Computed values

1. PdK2Se2 (#12), point defect I_Se, 1 out of 14: DFT-HSE06 computed widest gap near the Fermi level 1.439 eV, computed gap between filled and empty levels 0.000 eV